## Au₅Mg₂ [C2/c, monoclinic]
r2SCAN results
Au 5d orbital occupancy per atom: 9.8
occupied Au 5d band centre relative to EF: -4.67 eV

## InAu₂Mg₃Ca₂ [Cm, monoclinic]
r2SCAN results
volume per atom: 24 Å^3/atom

## Ni₂LaSi₂N [I4/mmm, tetragonal]
r2SCAN results
principal component of the electric field gradient at the lanthanum site: 1.07 ×10²¹ V/m²
EFG asymmetry (La): 0.00
size of the La NMR quadrupolar coupling CQ: 5.32 MHz
max. NQR freq. (La): 1.14 MHz
principal component of the electric field gradient at the nickel site: -3.22 ×10²¹ V/m²
EFG asymmetry (Ni): 0.00

## Mg6GaSn2 [Immm]
r2SCAN results
mean Bader charge on magnesium atoms: 1.49 e
mean Bader charge on gallium atoms: -3.16 e
mean Bader charge on tin atoms: -2.88 e

## AlZr₄Sc₃ [Immm, orthorhombic]
r2SCAN results
Sc 3d contribution to N(EF) in states per eV per Sc atom: 0.63
Zr 4d contribution to N(EF) in states per eV per Zr atom: 0.85
Al 3p contribution to N(EF) in states per eV per Al atom: 0.32

## RbPbMn2I8 [P-3]
r2SCAN+U+rVV10 results
occupied Mn 3d band centre relative to EF: -3.74 eV
I 5p orbital occupancy per atom: 5.4
occupied I 5p band centre relative to EF: -1.55 eV

## Ti2Mn3Al [P4/mmm]
r2SCAN results
highest spin moment in any atom-centred sphere: 3.11 μ_B

## Al₉Cu₄La₁₁ [Cmmm, orthorhombic]
r2SCAN results
La 5d contribution to N(EF) in states per eV per La atom: 0.74
La 4f contribution to N(EF) in states per eV per La atom: 0.093
Cu 3d contribution to N(EF) in states per eV per Cu atom: 0.082
Al 3p contribution to N(EF) in states per eV per Al atom: 0.36

## Ga₃CuZr₂ [Cm, monoclinic]
r2SCAN results
mean Bader charge on zirconium atoms: 1.38 e
mean Bader charge on copper atoms: -0.69 e
mean Bader charge on gallium atoms: -0.69 e

## GaBiCs₂Br₆ [I4/m, tetragonal]
r2SCAN+rVV10 shifted to the HSE06 gap results
computed optical absorption onset relative to Eg: 0.10 eV
direct absorption onset at α = 10 μm⁻¹: 2.08 eV
absorption coefficient at 589 nm from direct transitions: 11 per μm
ideal solar conversion efficiency of a 0.5 micron thick PV cell without phonon-assisted absorption: 29.3 %

## Cs2HfSeS2 [Cmcm]
r2SCAN+rVV10 results
DOS-weighted average of E − E_VBM over occupied S 3p states: -1.88 eV

## Ni₄Y₂GeAs₃ [P-4m2, tetragonal]
r2SCAN results
volume per atom: 16 Å^3/atom

## Al₁₃La₄ [C2/m, monoclinic]
r2SCAN results
CIE L*: 84
CIELAB red-green coordinate a*: 0.00
color parameter b*: 0.00
CIELAB chroma C*: 0.00

## AlKO₂ [Fd-3m, cubic]
HSE06 results
computed band gap: 4.6 eV

## RhAcLi₂H₈ [P-3m1, trigonal]
r2SCAN results
volume per atom: 10 Å^3/atom

## β-Cu₂P₂O₇ [C2/m, monoclinic]
r2SCAN results
heat of formation: -1.8 eV per atom

## Sn₃Ca₂Sr₅N₂ [Cmmm, orthorhombic]
r2SCAN results
Sn 5s orbital occupancy per atom: 1.7
occupied Sn 5s band centre relative to EF: -7.10 eV
Sn 5p orbital occupancy per atom: 3.8
occupied Sn 5p band centre relative to EF: -1.75 eV
N 2p orbital occupancy per atom: 4.9
occupied N 2p band centre relative to EF: -1.93 eV

## CrF₄ [I4₁md, tetragonal]
r2SCAN+U results
ΔE_hull: 12 meV atom⁻¹
ρ: 3.56 g/cm3
expt.: CrF4 (amorphous): density = 2.89 g/cm³

## Li2CuPtO4 [P2/m]
r2SCAN shifted to the HSE06 gap results
direct absorption onset at α = 1 μm⁻¹: 3.43 eV
computed optical absorption onset relative to Eg: 0.33 eV
direct absorption onset at α = 10 μm⁻¹: 3.48 eV
absorption coefficient at 589 nm from direct transitions: 0.00 per μm
ideal solar conversion efficiency of a 0.5 micron thick PV cell without phonon-assisted absorption: 1.7 %

## VGdOSe₂ [C2/m, monoclinic]
r2SCAN results
closest V–O contact distance: 2.00 Å
closest Gd–O contact distance: 2.30 Å
closest V–Se contact distance: 2.54 Å

## Sn₃InAg₄La₂ [P-4m2, tetragonal]
r2SCAN results
reflectance at 450 nm: 49 %
reflectance at 550 nm: 51 %
reflectance at 633 nm: 53 %
reflectance at 650 nm: 54 %

## NbFeO₃F [P2₁/m, monoclinic]
r2SCAN+U results
CBM effective mass: 3.20 m0

## VB₂O₄ [C2/c, monoclinic]
r2SCAN+U results
size of the B NMR quadrupolar coupling CQ: 0.594 MHz
max. NQR freq. (B): 0.320 MHz

## Sn₄AsTe₂Se [P2/m, monoclinic]
r2SCAN+rVV10 results
closest Sn–As contact distance: 2.92 Å
closest Sn–Se contact distance: 2.97 Å
closest Sn–Te contact distance: 3.10 Å

## SnGa₃Pt₂Sr₂ [Cm, monoclinic]
r2SCAN results
Fermi-level density of states: 0.41 per eV per atom

## Zn₂Ir₇Sr₃ [R-3m, rhombohedral]
r2SCAN results
Ir spin moment magnitude (with SOC): 0.00 μ_B
net μ_spin (SOC): 0.00 μB per formula unit

## Y2RuAuGa4 [Amm2]
r2SCAN results
Ga 4s orbital occupancy per atom: 1.1
occupied Ga 4s band centre relative to EF: -6.64 eV
Ga 4p orbital occupancy per atom: 2.2
occupied Ga 4p band centre relative to EF: -2.98 eV

## ZnAuNb₄C₂ [P-6m2, hexagonal]
r2SCAN results
mean Bader charge on niobium atoms: 1.37 e
mean Bader charge on gold atoms: -1.04 e
mean Bader charge on zinc atoms: -0.63 e
mean Bader charge on carbon atoms: -1.91 e

## Fe₃CeB₂ [Cmmm, orthorhombic], 57Fe Mössbauer effect
r2SCAN results
mean isomer shift δ (vs. α-Fe): -0.03 mm/s

## Cu₂BiS₃ [Fdd2, orthorhombic]
r2SCAN results
second-order elastic constant C44: 13.8 GPa
second-order elastic constant C55: 17.5 GPa
second-order elastic constant C66: 10.4 GPa

## FeYF₆ [Fm-3m, cubic]
r2SCAN+U shifted to the HSE06 gap results
long-wavelength limit of the optical refractive index n∞: 1.42
ε_inf: 2.02
index of refraction n for 589 nm light: 1.43
Vd: 53
direct absorption onset at α = 1 μm⁻¹: 5.74 eV
computed optical absorption onset relative to Eg: 0.05 eV

## Sc₆P₂N [P2₁/c, monoclinic]
r2SCAN results
Fermi-level density of states: 0.68 per eV per atom